DFT results

Q: What does r²SCAN+rVV10 give for C2H6BiN9OS (P-1)?
A: The 3p-projected electron count per S site in the occupied bands is 2.7 and the normalized first moment of the occupied S 3p projected density of states about the VBM is -4.81 eV.

Task: estimate the r2SCAN result for ZrPt2Zn (Pmmn).
Answer: 400–700 nm absorption cross section per volume of a sphere in water in the small-particle limit 13 μm²/μm³ and 700–1350 nm absorption cross section per volume of a sphere in water in the small-particle limit 4.8 μm²/μm³